Simulation summary

Formula; System; Method; Remark; Bond cleavage energy at 0 K [eV]
gas-phase dissociation Ga(dmae) → Ga + dmae; dmae: 2-dimethylaminoethoxo; PBE0-D3(BJ)//ωB97X-D3(BJ); not checked against measurements; 4.20
the gas-phase dissociation MeCpH → MeCp + H; parent molecule: 1-methylcyclopentadiene; B2GP-PLYP-D3(BJ)//ωB97X-D3(BJ); not checked against measurements; 3.35
the gas-phase dissociation TeH(NMe2) → Te(NMe2) + H; -; r²SCAN-D4//ωB97X-D3(BJ); not checked against measurements; 2.41
gas-phase dissociation Hf(NMe2)3(OH) → Hf(NMe2)2(OH) + NMe2; -; ωB97M-V//ωB97X-D3(BJ); not checked against measurements; 4.12
gas-phase dissociation Fe(CO)3(SMe2) → Fe(CO)3 + Me2S; -; B2GP-PLYP-D3(BJ)//ωB97X-D3(BJ); "not checked against measurements; a ground state's spin is unsure; spin-contaminated"; 1.03
fragmentation of TiO into titanium and oxygen atoms in the vapor phase; -; ωB97M-V//ωB97X-D3(BJ); "not checked against measurements; a ground state's spin is unsure"; 6.50
the gas-phase dissociation NiCl2(PH3) → NiCl2 + PH3; -; r²SCAN-D4//ωB97X-D3(BJ); not checked against measurements; 0.89
the gas-phase dissociation InMe2(NSi2H6) → InMe2 + NSi2H6; -; PBE0-D3(BJ)//ωB97X-D3(BJ); not checked against measurements; 3.55
gas-phase dissociation BH(NEtMe) → B(NEtMe) + H; -; r²SCAN-D4//ωB97X-D3(BJ); not checked against measurements; 3.26
the gas-phase dissociation GaMe2(NEt2) → GaMe2 + NEt2; -; PBE0-D3(BJ)//ωB97X-D3(BJ); not checked against measurements; 3.22
removal of one chlorine atom from an isolated TiCl(OH) molecule to leave Ti(OH); -; B2GP-PLYP-D3(BJ)//ωB97X-D3(BJ); "not checked against measurements; a ground state's spin is unsure"; 5.27
reaction CH2=NH(g) → HCNH(g) + H(g); parent molecule: methanimine; PBE0-D3(BJ)//ωB97X-D3(BJ); not checked against measurements; 3.92